Calculated properties

r2SCAN+rVV10 predicts that the reaction Ca-O + H2O → Ca-OH + H-O of one molecule with one Ca-O bond in a-CaMgSi2O6 (at one 2.56 Å bond picked as typical, with the attacked Ca bonded to 7 O, and the leaving O to 1 Si, 1 Mg and 2 Ca at angles of 92°, 93° and 96° to the bond, before the molecule comes) (remark: a learned potential made the glass) has a Bader charge on the attacked Ca atom of 1.64 e and a Bader charge q(O) of the leaving atom of -1.63 e.